DFT-PBEsol predicts that Zn3BeO4 (P-4m2, #115) has a C13 of 142.4 GPa, a C33 of 227.5 GPa, a C44 of 72.25 GPa, a Poisson's ratio (Voigt–Reuss–Hill average) of 0.346, a vL (polycrystal) of 6.535 km s⁻¹ and a polycrystalline shear wave velocity of 3.168 km s⁻¹.
r2SCAN-L predicts that ordered Cd0.5Hg0.5S (P-4m2, #115) (pressurized to 2 GPa) has a calculated smallest valence-to-conduction band gap at the same k-point of 0.466 eV.
DFT-PBEsol gives InHg2AgSeS3 (Cm, #8) a Voigt–Reuss–Hill shear modulus of 15.19 GPa, an isotropic Young's modulus in the Voigt–Reuss–Hill (VRH) scheme of 41.61 GPa, a frequency of the highest optical mode at Γ in the computed cell of 306.2 cm^-1, an energy relative to the composition-weighted average of AgHg2InS4 and AgHg2InSe4 in their Cm forms of 1.471 meV/atom, a Poisson's ratio (Voigt–Reuss–Hill average) of 0.370 and a vL (polycrystal) of 3.357 km s⁻¹.
PET-OMat-S (machine-learned potential) gives Cd2HgS2Te (Imm2) (-1.5% biaxial strain in the (010) plane) an average volume per atom of 29 Å3/atom.
B3PW91 predicts that Sc2GeSb2Te7 (P-3m1, #164) (+1% (0001) biaxial strain) has a calculated smallest valence-to-conduction band gap at the same k-point of 1.391 eV.
r2SCAN+rVV10 gives Ta2WSnS8 (P3m1) (on the lattice of Ta2WSnSe8) (remark: without LO-TO splitting) a maximum zone-center phonon frequency (no LO-TO splitting) of 400 cm^-1.
DFT-PBEsol gives Al2InNi3 (P4/mmm, #123) a C33 of 236.0 GPa, a C44 of 87.56 GPa, an unscreened plasma energy averaged over polarisation directions of 6.327 eV, a Drude plasma frequency for light polarized in the basal plane of 6.844 eV, a Drude plasma energy ħω_p along the c axis of 5.140 eV and a direction-averaged ρλ of 9.265 10⁻¹⁶ Ω m².
DFT (LDA) gives Ga2NaKSi2 (P4mm, #99) an average volume per atom of 22 Å3/atom.
DFT-HSE06 predicts that Nb2TiSb (P4_2/mmc, #131) has a calculated band gap Eg of 0.0 eV.
DFT-r2SCAN gives AuNiSr2P2 (P-6m2, #187) (remark: without LO-TO splitting) a maximum zone-center phonon frequency (no LO-TO splitting) of 306 cm^-1.
CHGNet 0.3.0 (machine-learned potential) gives wurtzite BAs (P6_3mc, #186) (uniaxially strained by -1.5% along [0001]) a strain energy of 1.582 meV/atom and a longitudinal stress in uniaxial tension (+) or compression (−) of -2.393 GPa.
DFT-PBEsol predicts that Sn3S2BrCl (Cm, #8) has a calculated band gap Eg of 0.6 eV.
HISS predicts that MnSn (P6/mmm) (remark: doubtful) has a lowest optical phonon frequency at Γ (imaginary shown as negative) of 59.94 cm^-1.
DFT-PBEsol predicts that AgRbF2 (R-3m, #166) has an electron effective mass of 0.96 m₀.
DFT-HSE06 predicts that NiSi2 (Fm-3m, #225) (uniaxially strained by +3% along [110]) has a calculated band gap Eg of 0.0 eV.
DFT-PBEsol predicts that AgYOSe (P4/nmm, #129) has an average volume per atom of 18 Å3/atom.